Simulation summary

According to HSE06, the (100) surface of Fe2Ir in C2/m (16.7 Å film) has a calculated energy band gap of 0.00 eV.